Computed values

Compound & System & Method & Shortest bond length between an O atom of the adsorbate and an Ti atom of the surface [Å] \\
\hline
RuCpEt(CO)2 adsorbed on bare TiN(100) & not dissociated, surface concentration 0.86E14 cm-2 & rev-vdW-DF2 & 2.14 \\